Crystal & System & Functional & Remark & Result \\
\hline
AlH$_3$Cl* → AlH$_2$Cl* + H* on Al/Ru-terminated RuAl(110) & - & optB88-vdW//rev-vdW-DF2 & the same calculation in rev-vdW-DF2 missed its lab check & activation barrier from the adsorbed reactant 0.03 eV \\
reaction Al(CH3CH(CH2)CH3)2(dmap)* → Al(CH3CH(CH2)CH3)(dmap)* + CH3CH(CH2)CH3* on Al/Cu-terminated θ-CuAl2(101) & dmap: 1-dimethylamino-2-propoxide & optB88-vdW//rev-vdW-DF2 & the same calculation in rev-vdW-DF2 missed its lab check & activation barrier from the adsorbed reactant 0.98 eV; energy of the transition state relative to the gas-phase reactant -0.94 eV \\
bond scission (CH$_3$)$_3$CNH$_2$* → (CH$_3$)$_3$CNH* + H* on Mo(110) bearing 1.1 coadsorbed toluene per nm² & 1.75 nm² cell & optB88-vdW//rev-vdW-DF2 & the same calculation in rev-vdW-DF2 missed its lab check on clean surfaces' barriers & activation barrier from the adsorbed reactant 0.72 eV \\
the reaction Al(CH2CHCH2)Cl* → Al(CH2CHCH2)* + Cl* on Al-terminated Ni2Al3(10-11) & - & RPBE//rev-vdW-DF2 & - & activation barrier from the adsorbed reactant 0.20 eV \\
SiH$_3$N(CH$_3$)$_2$* → SiH$_2$N(CH$_3$)$_2$* + H* on the Ni/Si-terminated NiSi(010) surface (lattice parameters b < a < c) & - & optB88-vdW//rev-vdW-DF2 & the same calculation in rev-vdW-DF2 missed its lab check & activation barrier from the adsorbed reactant 0.04 eV; energy of the transition state relative to the gas-phase reactant -1.51 eV \\
elementary step CH$_3$CH$_2$OH* ⟶ CH$_2$CH$_2$OH* + H* on a Ru(0001) surface precovered with 4-isopropyltoluene at 0.6 nm⁻² & 1.59 nm² cell, cymene: p-cymene & rev-vdW-DF2 & this method missed its lab check on clean surfaces' barriers & activation barrier from the adsorbed reactant 0.67 eV; reverse activation barrier from the separately adsorbed products 0.79 eV \\
Ta(CH$_3$O)$_4$(NH$_3$)* → Ta(CH$_3$OH)(CH$_3$O)$_3$(NH$_2$)* on the N-terminated ε-TaN(10$\bar{1}$1) surface & - & optB88-vdW//rev-vdW-DF2 & the same calculation in rev-vdW-DF2 missed its lab check & activation barrier from the adsorbed reactant 1.06 eV \\
reaction Co(acac)2* → Co(acac)* + acac* on Si-terminated CoSi2(111) precovered with 16.1 Si per nm² & 1.49 nm² cell, acac: acetylacetonate & r2SCAN+rVV10//rev-vdW-DF2 & the same calculation in rev-vdW-DF2 missed its lab check on clean surfaces' barriers; the barrier may be too high, as the path starts above the reactants' lowest state; may include the slab's own magnetism; the program warned about an electronic state; may be bound too weakly, as this method favours another spin & activation barrier from the adsorbed reactant 0.74 eV; energy of the transition state relative to the gas-phase reactant -1.17 eV; energy of the transition state less that on the clean surface, both relative to the gas 0.46 eV \\
the reaction Ir(hfac)(CO)2* → Ir(hfac)(CO)* + CO* on Ir(111) precovered with 4.3 C2H5 per nm² & 1.61 nm² cell, hfac: hexafluoroacetylacetonate & optB88-vdW//rev-vdW-DF2 & the same calculation in rev-vdW-DF2 missed its lab check on clean surfaces' barriers & activation barrier from the adsorbed reactant 0.27 eV; energy of the transition state less that on the clean surface, both relative to the gas 0.97 eV \\
CH$_3$C(O)$_2$CC(O)O(a) → CH$_3$C(O)O(a) + CC(O)O(a) on the rhodium (100) surface & - & RPBE//rev-vdW-DF2 & - & activation barrier from the adsorbed reactant 0.60 eV \\
Al(CH$_3$)$_2$Cl(ads) → Al(CH$_3$)$_2$(ads) + Cl(ads) on Al$_3$Ti(110) (Al termination, I precoverage 6.4 nm⁻²) & 1.4 nm² cell & rev-vdW-DF2 & this method missed its lab check on clean surfaces' barriers; the surface itself rearranges; the layer rearranges into a lower form than its reference; an adsorbed state may be short-lived; the layer has a lower arrangement that the search missed; the saddle has no imaginary mode on a rigid slab; counts from the reactant's rearranged layer; the top may be too high, as its layer is in a higher form than the reactant's & activation barrier from the adsorbed reactant 0.76 eV \\
the reaction SiHCl3* → SiCl3* + H* on Si-terminated PtSi(011) (axes b < a < c) precovered with 5.1 F per nm² & 1.58 nm² cell & RPBE//rev-vdW-DF2 & the reactant is unbound in this method, so this means little & activation barrier from the adsorbed reactant 1.30 eV \\
CH$_3$OH* → CH$_2$OH* + H* on Hf/N-terminated HfN(100) & - & r2SCAN+rVV10//rev-vdW-DF2 & the same calculation in rev-vdW-DF2 missed its lab check & activation barrier from the adsorbed reactant 1.40 eV; energy of the transition state relative to the gas-phase reactant 0.37 eV \\
CoCl$_2$(ad) → CoCl(ad) + Cl(ad) on Al/Co-terminated CoAl(110) precovered with 17.6 × 10¹⁴ Co atoms/cm² & 0.91 nm² cell & r2SCAN+rVV10//rev-vdW-DF2 & the same calculation in rev-vdW-DF2 missed its lab check on clean surfaces' barriers; the energy of spin polarization is rev-vdW-DF2's; it may split as it lands; the barrier may be too high, as the path starts above the reactants' lowest state; the slab's lower magnetic state isn't used; may be off by tenths of an eV, from the treatment of spin & activation barrier from the adsorbed reactant 0.23 eV \\
the reaction cyclo[CH2CH2CH2CH2CH2]* → cyclo[CH2CH2CH2CH2CH]* + H* on Si-terminated HfSi(210) (axes b < c < a) & - & optB88-vdW//rev-vdW-DF2 & the same calculation in rev-vdW-DF2 missed its lab check & activation barrier from the adsorbed reactant 1.01 eV; energy of the transition state relative to the gas-phase reactant 0.36 eV \\
reaction CH3* → CH2* + H* on Ru/Si-terminated CsCl-type RuSi(110) precovered with 8.2 CH3 per nm² & 0.97 nm² cell & RPBE//rev-vdW-DF2 & the surface itself rearranges; the layer rearranges into a higher form than its reference, and a lower one may exist & activation barrier from the adsorbed reactant 0.46 eV; reverse activation barrier from the separately adsorbed products 0.46 eV; energy of the transition state less that on the clean surface, both relative to the gas 0.81 eV \\